First-principles data

formula  space group  functional  remark  top zone-centre optical mode [cm^-1]
LaAg<sub>4</sub>Zn<sub>2</sub>  I4/mmm, #139  PET-OMat-S (machine-learned potential)  without LO-TO splitting  174